Computed values

Crystal & Symmetry & System & Functional & Remark & Result \\
\hline
InGaZnO4 & P2/m & Li on Zn's site next to Sn on Ga's site, with its cations ordered, in its lowest form at each charge & hybrid DFT (HSE06) & not checked against measurements & relaxation volume in charge state 0 5.2 Å^3; biaxial strain coefficient of the formation energy, (001) plane, tensile strain positive, charge state q = 0 -47 meV/%; strain derivative of the defect formation energy under uniaxial tension along [100], charge state 0 -17 meV/% \\
cubic ruthenium monosilicide (RuSi) & Pm3̄m, #221 & free-standing [111] NW (diameter 0.43 nm), 6 atoms per unit cell, composition Ru₃Si₃ & PBEsol on rescaled r²SCAN geometries & this method missed its lab check on elements' work functions & work function 4.52 eV \\
bare (1̄11) surface of monoclinic HfO₂ & - & band of the antisymmetric deformation of CH3 bonded to N (the lower in wavenumber of 2 such; 2 modes per cell) at the reacting site after the step SiMe3(NMe2) → SiMe3* + NMe2*, A_cell = 1.3 nm² & r²SCAN+rVV10 & such values missed their lab check in r2SCAN+rVV10; the product may have lower forms & intensity-weighted ⟨ν̃_harm⟩ 1465 cm⁻¹; harmonic wavenumber after deuteration (H → D) 1058 cm⁻¹ \\
decomposition of surface-bound BH₂ to surface-bound BH and hydrogen adatom on Cu(111) & - & - & optB88-vdW//rev-vdW-DF2 & the same calculation in rev-vdW-DF2 missed its lab check & activation barrier relative to the adsorbed reactant 0.55 eV \\
clean (001) face of TiSi₂ in the C54 structure & - & I atom (bonded to Si, and to Ti of the surface; one of 2 alike) of intact adsorbed SiH2I2, adsorption density 0.64 nm⁻² & r²SCAN+rVV10 & the thin slab distorts; the surface is metastable, as it has a lower form; at best metastable, as a reacted form is lower & bonded I–Si distance 2.50 Å; d(I–Ti_surf) 2.91 Å; height above the topmost non-hydrogen atom of the adsorbate-free surface 2.9 Å \\
polar Pca2_1 HfO₂(001) slab between the O faces of two IrO₂(100) electrodes shorted together & - & 8 cation planes thick, rutile IrO2 strained to fit the film, abrupt single-domain model, polarization counted from cubic fluorite & RPBE on r²SCAN+rVV10 geometries & the same calculation in r2SCAN+rVV10 missed its lab check; the electrode is strained by up to 5.1%; includes any change in the interface's bonding & n-type SBH difference between polarization states (away from minus toward the electrode) 1.79 eV \\
reaction C2H4* → 2 CH2* on Mo/Si-terminated tetragonal MoSi2(110) & - & - & rev-vdW-DF2 & not checked against measurements & ΔrE for separately adsorbed species 0.04 eV \\
the reaction Ni(CH3C(O)CHC(CH2)O)* → Ni* + CH3C(O)CHC(CH2)O* on Ni/Si-terminated NiSi(111) & - & - & optB88-vdW//rev-vdW-DF2 & the same calculation in rev-vdW-DF2 missed its lab check & activation barrier relative to the adsorbed reactant 0.75 eV \\
gaseous SnCl4(PMe3)⁺ & - & doublet, in loosely held pieces, cation of: tetrachloro(trimethylphosphine)tin & ωB97X-D3(BJ) & - & Sn Hirshfeld charge 0.57 e; minimum Hirshfeld charge on a single Cl atom -0.11 e; Hirshfeld charge of the most positive chlorine atom -0.07 e; net Hirshfeld spin population at the Sn site 0.02; lowest Hirshfeld spin population on a single Cl atom 0.00; maximum Hirshfeld spin population on a single Cl atom 0.03 \\
the gas-phase reaction Ru(iPrCp)2 → Ru(iPrCp) + iPrCp & - & - & a collision-limit estimate on ωB97M-V//PBE0-D3(BJ) & not checked against measurements; unsure, as CCSD(T) disagrees & log10 of the upper-bound first-order rate constant (s⁻¹) in the high-pressure limit at 200 °C -41.4; log10 of the upper-bound first-order rate constant (s⁻¹) in the high-pressure limit at 300 °C -30.2; log10 of the upper-bound first-order rate constant (s⁻¹) in the high-pressure limit at 400 °C -22.3 \\
an O vacancy with added H near the interface of amorphous SiO2 on amorphous InGaZnO4 & - & 5.6 Å into the amorphous SiO2 from interface 1 & hybrid DFT (HSE06) & one site in one model; the passivant doesn't stay bonded at the defect; an unsure charge correction; its depth differs with its charge; this method missed its lab check & (+3/+1) charge transition level above the a-InGaZnO₄ VBM 2.29 eV \\
methyl-functionalized amorphous SiO₂ (model of SiOCH) with 2.8 Si-CH₃/nm² and 1.4 OH/nm² & - & dicarbonyl(cyclopentadienyl)(ethyl)ruthenium adsorbed on a full inhibitor layer of acetic acid (bound by AcOH + OH* → C2H3O2* + H2O; 0.7 per nm²), 1.45 nm² surface unit cell, gas-phase pressure of 10 Pa & transition-state theory on ωB97M-V//r²SCAN+rVV10 & not checked against measurements; one patch of a glass that a learned potential made; the slab may have a lower form; with estimated vibrations & log10(θ) at adsorption-desorption equilibrium for the intact molecule, 250 °C, reactions ignored -8.8 \\
C on S's site in free-standing monolayer GaS & - & - & dielectric-dependent range-separated hybrid r²SCAN & such values missed their lab check & charge-state transition level (0/+) referenced to the VBM 0.71 eV; charge-state transition level (0/+) under the CBM 3.58 eV; ε(+1/0) vs. vacuum -6.62 eV; charge-state transition level (-/0) referenced to the VBM 2.18 eV; charge-state transition level (-/0) under the CBM 2.11 eV; ε(0/-1) vs. vacuum -5.16 eV \\
Si substituting for Ni at the Σ3 (112)[1-10] symmetric tilt grain boundary in CsCl-type NiAl & - & 4.98 solute atoms per nm² & r²SCAN + Landauer transport & this method missed its lab check on pure metals' clean boundaries; the solute changed the boundary's structure; may not be converged & change in specific resistance relative to the clean grain boundary 0.527 fΩ m²; AR 0.817 fΩ m²; mean electron reflection probability 46.1 %; area-normalized Landauer conductance 0.5644 ×10¹⁵ S/m² \\
In-P bond breaking by HBr(aq) in InP modeled as an In(OH)₂(H₂O)-PH₂ cluster & - & microsolvated by 3 additional H2O, c(preassociated etchant) = 1 mol/L, entering ligand first adds to the metal center & r²SCAN-D4/SMD//B3LYP-D4 & this method missed its lab check; includes the metal's uptake of water; the metal may hold too few waters & relative Gibbs energy of the pre-reactive complex (25 °C, separated reactants as zero) -54.8 kJ mol⁻¹; first transition-state free energy referenced to the reactants at infinite separation (indium–bromine bond formation, 25 °C) -35.8 kJ mol⁻¹; relative Gibbs energy ΔG of the intermediate (bond uncleaved, incoming non-water group bound to the metal, 25 °C, separated reactants as zero) -64.4 kJ mol⁻¹; Gibbs energy of the second transition state relative to the separated reactants (In-O forms, In-P breaks and H transfer, 25 °C) 53.2 kJ/mol; G_rel of the product complex (25 °C, reference: infinitely separated reactants) -36.2 kJ mol⁻¹ \\
gaseous (2,4-dimethylpentadienyl)(ethylcyclopentadienyl)ruthenium (Ru(EtCp)(dmpd)) & - & C atom (bonded to 3 H and C; C-C 1.50 Å; one of 2 alike), in the isolated-molecule limit & RPBE ΔSCF on r²SCAN+rVV10 geometries & its lab check passed, but lacked some of these elements & C 1s core-electron binding energy (CEBE) relative to vacuum after calibration to a single measured line 290.19 eV; ΔBE(C 1s) vs. gas-phase CH₄ (reference C bonded to 4 H) -0.65 eV \\
gaseous Si(NEt2)(OMe)2 & - & name: (diethylamido)dimethoxosilicon & ωB97X-D3(BJ) & - & Si–N separation 1.715 Å; distance from central Si to ligand O 1.656 Å; smallest N–Si–O bond angle 104 °; largest angle subtended at Si by N and O 110 °; O–Si–O valence angle 112 ° \\
RhHF₅ on Al/Rh-terminated RhAl(110) & - & - & r²SCAN+rVV10//rev-vdW-DF2 & the same calculation in rev-vdW-DF2 missed its lab check; the surface itself rearranges; some starts fell apart, so it may be short-lived & E_f [reference phases: Rh(s), HF(g), H₂(g)] 0.15 eV \\
MoOCl₄* + SiH₃* → MoOCl₃* + SiH₃Cl* on Mo₅Si₃(110) (Si termination) & - & - & harmonic transition-state theory on optB88-vdW//rev-vdW-DF2 & the same calculation in rev-vdW-DF2 missed its lab check on barriers; further bonds break past the saddle & lg(kf/s⁻¹) at 200 °C, site-normalised, unit coverages -2.9; lg(kf/s⁻¹) at 300 °C, site-normalised, unit coverages -0.1; lg(kf/s⁻¹) at 400 °C, site-normalised, unit coverages 2.0 \\
the gas-phase reaction SbH2(NEtMe) → SbH3 + MeN=CHMe & - & - & transition-state theory on r²SCAN-D4//PBE0-D3(BJ) & not checked against measurements & decadic logarithm of k∞ in s⁻¹ at a temperature of 200 °C -13.3; decadic logarithm of k∞ in s⁻¹ at a temperature of 300 °C -8.6; decadic logarithm of k∞ in s⁻¹ at a temperature of 400 °C -5.3 \\
initially bare monoclinic ZrO2(-111), after adsorbing 1.5 HCl per nm² & - & 1.33 nm² cell & rev-vdW-DF2//r²SCAN+rVV10 & - & E_vac(modified) − E_vac(unmodified), each relative to the potential deep in the slab 0.12 eV \\
β-Si₃N₄(0001) surface with 6.0 NH₂/nm² and 6.0 NH/nm² & - & reaction N-H* + N-Hf(NEtMe)3* → (N)2Hf(NEtMe)2* + HNEtMe (later ligand exchange; following N-H* + Hf(NEtMe)4 → N-Hf(NEtMe)3* + HNEtMe; the grafted Hf is bonded to one NH and one NH2 of the surface), lateral cell area of 1.50 nm² & transition-state theory on ωB97M-V//r²SCAN+rVV10 & r2SCAN+rVV10 missed its lab check on barriers & log10 of the rate constant in s⁻¹ at 100 °C 4.8; log10 of the rate constant in s⁻¹ at 200 °C 6.5; log10 of the rate constant in s⁻¹ at 300 °C 7.6; log10 of the rate constant in s⁻¹ at 400 °C 8.4 \\
dissociation of adsorbed NH₃ into adsorbed NH₂ and H on Ru(0001) at an EtCp precoverage of 1.3 nm⁻² & - & lateral cell area: 1.59 nm² & rev-vdW-DF2 & this method missed its lab check on clean surfaces' barriers; the clean surface's cell may differ in width & change in apparent activation energy relative to the clean surface, both measured from the gas phase 0.23 eV \\
brookite TiO2 with 2 Sr for Ti and 2 O vacancies in 8 formula units & - & lowest-energy config. found, stress σ = 0 & r²SCAN+rVV10 & this method missed its lab check; the rutile cell is probably only metastable; the rutile cell is partly reconstructed; functionals give different forms of the rutile cell; the brookite cell is probably only metastable; the brookite cell is partly reconstructed; these methods wrongly put other TiO2 phases below rutile; the brookite cell's phonons weren't tested & energy difference ΔE relative to the rutile structure -93.1 meV per formula unit \\